Simulation summary

BaSnRuO6 (space group P-31c, #163); r2SCAN shifted to the HSE06 gap; refractive index for 589 nm light polarised normal to the c axis 2.57; n (E ∥ c, λ = 589 nm) 2.32
Sm2(C4O4)3·4H2O (space group P21/c, #14); r2SCAN+rVV10 shifted to the HSE06 gap; refractive index at 589 nm at 31° to the c axis 1.76; index of refraction along b at a wavelength of 589 nm 1.94; n(589 nm) at 18° from the a axis 2.05
CuGa4AlTe8 (space group P-42m, #111); r2SCAN+rVV10 shifted to the HSE06 gap; refractive index for 589 nm light polarised normal to the c axis 3.26; n (E ∥ c, λ = 589 nm) 3.79
Sr8AgBi5 (space group I-4, #82); r2SCAN shifted to the HSE06 gap + spin-orbit coupling; refractive index for 589 nm light polarised normal to the c axis 3.54; n (E ∥ c, λ = 589 nm) 3.37